formula; symmetry; case; theory; result
Zr2IrNiGe4; Pm; uniaxial strain ε = +1.5% along [001]; r2SCAN; "unit cell dimension a 5.806 angstrom; lattice constant b 3.736 angstrom; lattice constant c 6.399 angstrom; density 8.661 g/cm^3; average nearest-neighbor distance 2.509 angstrom; minimum first-shell coordination distance d_min of Ni 2.418 angstrom"
Mg2VPN4; Fmm2; -; r2SCAN; "average DOS within approximately ±0.4 eV of the Fermi level 0.215 states/eV per atom; largest local magnetic moment (spin contribution) 1.637 Bohr magnetons"
Ba2CaMgCd2Sb2As2; Cm; -; PET-MAD-S 1.6 (machine-learned potential); E_form -0.97 eV/atom
SrHg2Sn2; P2_1/m; -; PET-OMat-S (machine-learned potential); lowest optical-branch frequency at the BZ center (negative for an imaginary mode) 10.60 cm⁻¹